Calculations on SiH3 on F-precovered (12.3 F/nm²) Ru/Si-terminated CsCl-type RuSi(110) (0.97 nm² surface supercell) with rev-vdW-DF2 (remark: the surface itself rearranges; the layer rearranges into a lower form than its reference; may include a further rebuilding of the surface) yield a minimum adsorbate–surface Si–Ru distance of 2.40 Å, a shortest adsorbate-surface Si-Si bond length of 2.83 Å, a minimum adsorbate–surface H–Ru distance of 1.66 Å and a d_max(Si-H) within the adsorbate of 1.83 Å.